Na2BeSnP2 [P3m1] by SevenNet-l3i5 (machine-learned potential) => bulk modulus B$_0$ 42 GPa
NiMo$_5$ [No. 65] by SevenNet-l3i5 (machine-learned potential) => average volume per atom 15.2 Å³ per atom